DFT results

gaseous Mo(NtBu)2(NH2)2 by PBE0-D3(BJ) → shortest Mo–N bond distance between the central atom and a ligand 1.732 angstrom, longest Mo–N coordination distance at the Mo center 1.961 angstrom, q_IAO of the central Mo 1.45 e, Q_Bader of the central Mo 2.35 e
gaseous Mo(NtBu)(NH2)2⁺, doublet, cation of: diamido(tert-butylimido)molybdenum by ωB97X-D3(BJ) → minimum Mo–N distance between central atom and ligand 1.664 angstrom, longest Mo–N distance from the central atom to a ligand 1.909 angstrom, smallest N–Mo–N bond angle 110 deg, widest N–Mo–N angle 134 deg
gaseous Mo(NtBu)2(NMe2), name: bis(tert-butylimido)(dimethylamido)molybdenum by ωB97X-D3(BJ) → minimum Mo–N distance between central atom and ligand 1.735 angstrom, longest Mo–N distance from the central atom to a ligand 1.952 angstrom, smallest N–Mo–N bond angle 116 deg, widest N–Mo–N angle 117 deg
gaseous Mo(NtBu)(NH2)⁺, triplet, cation of: amido(tert-butylimido)molybdenum by ωB97X-D3(BJ) → minimum Mo–N distance between central atom and ligand 1.677 angstrom, longest Mo–N distance from the central atom to a ligand 1.910 angstrom, N–Mo–N interatomic angle 111 deg
gaseous Mo(NEt2)5 by PBE0-D3(BJ) → shortest Mo–N bond distance between the central atom and a ligand 1.947 angstrom, longest Mo–N coordination distance at the Mo center 2.047 angstrom, q_IAO of the central Mo 1.40 e, Q_Bader of the central Mo 2.22 e
gaseous Mo(NtBu)2Cl2⁻, doublet, anion of: bis(tert-butylimido)dichloromolybdenum by ωB97X-D3(BJ) → minimum Mo–N distance between central atom and ligand 1.735 angstrom, longest Mo–N distance from the central atom to a ligand 1.755 angstrom, distance from the molybdenum centre to a ligand chlorine atom 2.390 angstrom, Cl–Mo–Cl interatomic angle 95 deg, Cl-Mo-N bond angle (min.) 111 deg, maximum bond angle θ(Cl-Mo-N) 113 deg